{"compound": "surface reaction CHCHO_ads → HCO_ads + CH_ads over Cu(111)", "method": "harmonic transition-state theory on RPBE//rev-vdW-DF2", "log10(k_1/s⁻¹), forward step, T = 200 °C": -6.9, "log10(k_1/s⁻¹), forward step, T = 300 °C": -3.5, "log10(k_1/s⁻¹), forward step, T = 400 °C": -1.0, "log10 k_b (s⁻¹ per site, unit coverages) at 300 °C": 10.7}
{"compound": "reaction Rh(cod)* + O* → Rh(cyclo[CH2CH2CHCHCH2CHCHCH])* + OH* on Rh(111)", "system": "cod: 1,5-cyclooctadiene", "method": "harmonic transition-state theory on optB88-vdW//rev-vdW-DF2", "remark": "the same calculation in rev-vdW-DF2 missed its lab check on barriers", "log₁₀(k_1/s⁻¹), forward step, per site with θ = 1 for each adsorbed reactant, T = 200 °C": 0.3, "log₁₀(k_1/s⁻¹), forward step, per site with θ = 1 for each adsorbed reactant, T = 300 °C": 2.5, "log₁₀(k_1/s⁻¹), forward step, per site with θ = 1 for each adsorbed reactant, T = 400 °C": 4.1, "log10 k_b (s⁻¹ per site, unit coverages) at 300 °C": 5.8}
{"compound": "cyclo[C(CHCH)CHCHCHCH](ads) → cyclo[C(CHC)CHCHCHCH](ads) + H(ads) over Al-terminated RuAl (100)", "method": "harmonic transition-state theory on RPBE//rev-vdW-DF2", "log10(k_1/s⁻¹), forward step, T = 200 °C": 1.1, "log10(k_1/s⁻¹), forward step, T = 300 °C": 3.1, "log10(k_1/s⁻¹), forward step, T = 400 °C": 4.5, "log10 k_b (s⁻¹ per site, unit coverages) at 300 °C": 10.0}
{"compound": "reaction Ru(EtCp)(dmpd)* + O* → Ru(EtCp)* + CH3C(CH2)CHC(CH3)CH2O* on Ru(0001)", "system": "dmpd: 2,4-dimethylpentadienyl", "method": "harmonic transition-state theory on r²SCAN+rVV10//rev-vdW-DF2", "remark": "the same calculation in rev-vdW-DF2 missed its lab check on barriers; an adsorbed state has a lower form, perhaps behind a barrier; the path may rise further; a lower path, on which other bonds change too, may exist; only an estimate, as no saddle converged", "log₁₀(k_1/s⁻¹), forward step, per site with θ = 1 for each adsorbed reactant, T = 200 °C": -2.4, "log₁₀(k_1/s⁻¹), forward step, per site with θ = 1 for each adsorbed reactant, T = 300 °C": 0.1, "log₁₀(k_1/s⁻¹), forward step, per site with θ = 1 for each adsorbed reactant, T = 400 °C": 1.9}